| crystal | system | functional | remark | result |
|---|---|---|---|---|
| uncovered (110) face of molybdenum | C atom (bonded to H and 2 N, and to Mo of the surface) of intact adsorbed imidazole, coverage 0.89 per nm² | r2SCAN+rVV10 | - | bond length C-H 1.10 Å; shortest bond length C-N 1.45 Å; longest bond length C-N 1.50 Å; bond length C-Mo (to the surface) 2.22 Å; height above the adsorbate-free surface's top heavy atom 1.9 Å |
| aqueous-phase Si–N bond cleavage by H2O in the silicon nitride model cluster Si(OH)₃-NH₂ | 6 further explicit waters, in pure water, associative path | ωB97M-V/C-PCM//B3LYP-D4 | this method missed its lab check; the change with temperature is unreliable; ωB97M-V's Si-N barriers are far below those from measured etch rates | log10 of the Eyring rate per bond in s⁻¹ (80 °C, in pure water) 3.5; log10 of the Eyring rate per bond in s⁻¹ (160 °C, in pure water) 3.3 |